Formula & Space group & Case & Functional & Remark & Result \\
\hline
LiAlMn₄Se₈ & F4̄3m, no. 216 & - & WC & not the ground state & average DOS within approximately ±0.4 eV of the Fermi level 0.516 states/eV per atom; spin polarization ratio near the Fermi energy 29.77 %; maximum spin magnetic moment on a single atom 3.601 Bohr magnetons \\
AgLiClBr & P3m1 & - & PET-OMAD-S (machine-learned potential) & - & wavenumber of the lowest-lying optical phonon at the Brillouin zone centre (negative if imaginary) 38.75 cm⁻¹ \\
SbBa₃ & Fm3̄m, no. 225 & - & DFT-r2SCAN & - & average DOS within approximately ±0.2 eV of the Fermi level 1.480 states/eV per atom; Fermi-surface average of vF 3.353 10⁵ m/s \\
Ga₂AlAs₃ & P3m1, no. 156 & +0.8% biaxial strain parallel to (0001) & DFT-HSE06 & - & theoretical band gap 1.44 eV \\